Simulation summary

Crystal  Case  Theory  Remark  Nearest N neighbour distance from the Al solute [Å]  Nearest Si neighbour distance from the Al solute [Å]  Nearest Co neighbour distance from the Al solute [Å]  Bader charge of the Al solute [e]  Atomic magnetic moment of the Al solute, Hirshfeld partitioning [μB]  Voronoi cell volume of the Al solute [Å^3]
substitutional Al on Co sites at the CoSi(001)/TiN(111) interface (B20 CoSi, N-terminated TiN)  most stable solute position, Γ = 1/1.15 atoms/nm², 6:15 interface supercell, twisted by 0°, TiN lattice strained 1.5% and -2.4%  r²SCAN  an idealized interface, with no sites tried inside the TiN; r2SCAN probably overstates its magnetism; may not be fully relaxed; the host has moments that may be an artifact; the interface was relaxed in a higher electronic state  1.89  2.34  2.50  2.42  0.00  10.8